Computed values

At the SG4 level, the V₃Cr (110) surface (P4/mmm, No. 123) (8.2 Å film) shows a theoretical band-gap energy of 0.00 eV.
According to HSE06 hybrid DFT, Pb₂VO₂F₅ (P-1, No. 2) has a theoretical max. energy gap near EF of 4.166 eV and a theoretical E_LUMO − E_HOMO of 4.166 eV.
According to optPBE-vdW, a neutral interstitial C atom (Cᵢ) in Mg₆In₂Ga (P-62m, No. 189) (27-atom cell) (remark: doubtful) has a density of electronic states g(E) within roughly 0.4 eV on either side of the Fermi level of 0.362 states/eV per atom.
At the HSE06 hybrid DFT level, neutral Al on the In site (Al_In) (site 2 of 3) in Sc₂In₃AlN₆ (Cm, No. 8) (24-atom cell) shows a theoretical max. energy gap near EF of 2.644 eV and a theoretical E_LUMO − E_HOMO of 2.644 eV.